Calculated properties

formula	symmetry	system	functional	plasma frequency ω$_p$ of the free electrons [eV]
Li7Pd4Ga5	P-43m	-	r2SCAN, from the optical spectrum	6.37
NaLi4Sb4	Immm	-	r2SCAN+rVV10, from the optical spectrum	5.79
PdPb2	Fm-3m	-	r2SCAN, from the optical spectrum	7.26
MgP	Fm-3m, no. 225	wavelength: 532, thickness: 10	PBEsol, from the optical spectrum	6.21